{"formula": "HfMo", "sg": "P-6m2", "xc": "DFT (LDA)", "density of electronic states g(E) within roughly 0.2 eV on either side of the Fermi level [states/eV per atom]": 0.889}
{"formula": "CGeSeSn", "sg": "R3m", "xc": "DFT-PBEsol", "density of electronic states g(E) within roughly 0.2 eV on either side of the Fermi level [states/eV per atom]": 0.436, "mean carrier speed at the Fermi energy [10⁵ m/s]": 6.669}
{"formula": "AuGaSSe", "sg": "Cm", "case": "-0.5% biaxial strain in the (001) plane", "xc": "r2SCAN+D3(BJ)", "energy difference ΔE with respect to the unstrained lattice [meV atom⁻¹]": 0.444, "mean in-plane stress σ∥ (positive = tensile) [GPa]": -0.604}
{"formula": "PtRh", "sg": "P4/mmm", "xc": "PBEsol+SOC", "density of electronic states g(E) within roughly 0.2 eV on either side of the Fermi level [states/eV per atom]": 1.569}
{"formula": "In2Sc3N5", "sg": "R-3m", "xc": "DFT-PBEsol", "ρ [g/cm³]": 6.146, "mean NN distance [Å]": 2.262, "a-axis lattice constant [Å]": 3.222, "c lattice constant [Å]": 39.18, "mean bond length between the In site and its 6 nearest neighbours [Å]": 2.307}
{"formula": "CuGaSTe", "sg": "R3m", "xc": "DFT-PBEsol", "mean atomic volume [Å³ per atom]": 22}
{"formula": "MoSi6W2", "sg": "C222", "case": "shear strain of +3% between the [001] and [010] directions", "xc": "MACE-MPA-0 (machine-learned potential)", "energy difference ΔE with respect to the unstrained lattice [meV atom⁻¹]": 7.117, "shear stress [GPa]": 5.611}
{"formula": "LaTiNSe2", "sg": "I212121", "xc": "DFT-r2SCAN", "remark": "doubtful", "density of electronic states g(E) within roughly 0.2 eV on either side of the Fermi level [states/eV per atom]": 0.176}